Simulation summary

crystal & symmetry & case & measured & method & remark & heat of formation [eV/atom] \\
\hline
CdAg$_{2}$GeSe$_{3}$Te & Cm, #8 & - & - & HSE06 & - & -0.36 \\
SrSc4Zn5 & P4/mmm & - & - & PBEsol & - & -0.31 \\
GaIn$_{3}$Te$_{2}$Se$_{2}$ & Pm, #6 & - & - & rev-vdW-DF2 & - & -0.38 \\
MgPb4S4Se & C2/m & - & - & PBEsol & - & -0.71 \\
Cu$_{2}$LiCsBr$_{4}$ & I222, #23 & - & - & PET-OMat-S+D3(BJ) (machine-learned potential) & - & -1.12 \\
TaHf$_{3}$S$_{2}$Te$_{5}$Se & Pm, #6 & - & - & mBEEF & doubtful: it includes the strain energy of another functional's geometry & -0.95 \\
SnMg$_{4}$Te$_{5}$ & Imm2, #44 & - & - & r²SCAN+rVV10 & doubtful: it includes the strain energy of another functional's geometry & -0.79 \\
HfNb2C3 & P-3m1 & - & - & LDA & doubtful: it includes the strain energy of another functional's geometry & -0.78 \\
Sn$_{4}$TaS$_{5}$Se$_{5}$ & Cm, #8 & two-dimensional structure, 1-layer slab & - & r²SCAN+D3(BJ) & - & -0.53 \\
GaAgBaGe$_{2}$ & I$\bar{4}$m2, #119 & - & - & PET-MAD-S 1.6 (machine-learned potential) & - & -0.41 \\
CuAu & R$\bar{3}$m, #166 & - & CuAu (phase not stated): formation enthalpy -4.46 kcal/mol, or -0.0967 eV/atom (298.15 K) & HSE06 & doubtful: it includes the strain energy of another functional's geometry & -0.01 \\
Be3HgMgZnTe6 & Cm & - & - & r2SCAN & - & -0.46 \\